Computed values

Compound, Symmetry, Case, Method, Remark, ΔE_sub [eV]
Al4PAs3, P3m1, "Se substituting for As (site 2 of 3), 1 in 12", WC, doubtful: it includes the strain energy of another functional's geometry, 0.4
CrIrTi2, "Fm-3m, cubic", "Ag dopant on an Ir site (Ag_Ir), substituted fraction x = 1/8", SevenNet-0 (machine-learned potential), -, 2.7
B2Rh2Sr, "Fddd, orthorhombic", "Ba dopant on a Sr site (Ba_Sr), substituted fraction x = 1/8", HSE06, -, 0.6
AsTi2, "P31m, trigonal", "Sc dopant on a Ti site (Sc_Ti) (12-fold site), substituted fraction x = 1/18", MACE-MPA-0 (machine-learned potential), -, 0.4